Computed values

| compound | case | method | remark | log10 of the rate constant of crossing the barrier in s⁻¹ (from the adsorbed state, 150 °C) | log10 of the rate constant of crossing the barrier in s⁻¹ (from the adsorbed state, 250 °C) | log10 of the rate constant of crossing the barrier in s⁻¹ (from the adsorbed state, 350 °C) |
|---|---|---|---|---|---|---|
| uncovered amorphous HfO2 surface | ligand transfer O* + TiF4 → O-TiF3* + F*, which hands F to a top Hf atom (originally bonded to 5 O), 1.19 nm^2 surface supercell | transition-state theory on RPBE//r2SCAN+rVV10 | not checked against measurements; a higher saddle may lie on the way; a ligand has nearly transferred in the adsorbed state; one patch of a glass that a learned potential made | 2.8 | 4.7 | 6.0 |